Within r2SCAN+rVV10, a Si atom (in Cl2Si; bonded to 2 Cl, and to Cl and Si of the surface) of reacted SiCl2 (turned into Cl3Si (with Cl from the slab, on Si)) on (2×1)-reconstructed Si(100) surface with each dimer atom capped by one Cl (coverage 0.85 per nm²) (remark: other products may be lower) is found to have a Si-Cl bond distance of 2.03 Å, a Si–Cl(surf) bond length of 2.05 Å, a Si–Si bond length to the surface of 2.35 Å and a z coordinate relative to the highest non-hydrogen atom of the slab without adsorbate of 0.3 Å.